DFT results

Ag2Ti2P2S11 in Pnma by r2SCAN+rVV10 → exfoliation energy normalised by in-plane area 23.6 meV/Å², E_exf 40 meV atom⁻¹, depth of the monolayer valence band maximum below the vacuum level 5.74 eV, electron affinity of the monolayer 4.86 eV
LiTl(IO3)4 in P-1 by r2SCAN+rVV10 → exfoliation energy normalised by in-plane area 36.8 meV/Å², E_exf 65 meV atom⁻¹, interlayer binding energy without relaxation of the isolated layer 44.5 meV/Å²
TaSeS in P-3m1 by r2SCAN+rVV10 → exfoliation energy normalised by in-plane area 22.4 meV/Å², E_exf 74 meV atom⁻¹, exfoliation energy E_exf referenced to a more stable stacking sequence 23.0 meV/Å², monolayer DOS at EF 0.52 per eV per atom, work function difference ΔΦ between the two faces of the monolayer 0.22 eV
Co2SeS3 in P-3m1 by r2SCAN+rVV10 → exfoliation energy normalised by in-plane area 40.6 meV/Å², E_exf 130 meV atom⁻¹, interlayer binding energy without relaxation of the isolated layer 51.9 meV/Å², monolayer DOS at EF 0.65 per eV per atom, monolayer work function 6.05 eV
Eu2O(OH)2 in P-3m1 by r2SCAN+rVV10 → exfoliation energy normalised by in-plane area 20.5 meV/Å², E_exf 34 meV atom⁻¹, exfoliation energy E_exf referenced to a more stable stacking sequence 31.6 meV/Å², monolayer work function 1.82 eV
Y3Ru2 in I4/mmm by r2SCAN+rVV10 → exfoliation energy normalised by in-plane area 98.0 meV/Å², E_exf 228 meV atom⁻¹, monolayer DOS at EF 0.71 per eV per atom, monolayer work function 3.08 eV, layer thickness between outermost atomic planes 6.64 Å
BiUS4 in P2/m by r2SCAN+rVV10 → exfoliation energy normalised by in-plane area 15.4 meV/Å², E_exf 71 meV atom⁻¹, exfoliation energy E_exf referenced to a more stable stacking sequence 15.8 meV/Å²
YTe2Se in Cmcm by r2SCAN+rVV10 → exfoliation energy normalised by in-plane area 24.4 meV/Å², E_exf 55 meV atom⁻¹, monolayer DOS at EF 0.15 per eV per atom, monolayer work function 4.77 eV, layer thickness between outermost atomic planes 8.69 Å
C12H8MnN8 in P21 by r2SCAN+rVV10 → exfoliation energy normalised by in-plane area 13.7 meV/Å², E_exf 13 meV atom⁻¹, depth of the monolayer valence band maximum below the vacuum level 3.74 eV, electron affinity of the monolayer 1.88 eV
YPS4 in P-1 by r2SCAN+rVV10 → exfoliation energy normalised by in-plane area 14.3 meV/Å², E_exf 49 meV atom⁻¹, depth of the monolayer valence band maximum below the vacuum level 6.86 eV, electron affinity of the monolayer 4.24 eV
C5H8CuO5 in P21/c by r2SCAN+rVV10 → exfoliation energy normalised by in-plane area 13.2 meV/Å², E_exf 14 meV atom⁻¹, depth of the monolayer valence band maximum below the vacuum level 5.58 eV, electron affinity of the monolayer 3.73 eV
LaGdO2I2 in P4mm by r2SCAN+rVV10 → exfoliation energy normalised by in-plane area 16.3 meV/Å², E_exf 45 meV atom⁻¹, work function difference ΔΦ between the two faces of the monolayer 0.27 eV, layer thickness between outermost atomic planes 6.11 Å